Simulation summary

AgAu5In4Sb4 (P-1), at 1.5 GPa
functional: r2SCAN meta-GGA
volume: 23.7 Å3/atom

Zn3Mg3S5Se (P1, #1)
functional: HSE06 hybrid DFT
longest Mg–neighbour distance in the first coordination sphere: 2.558 Å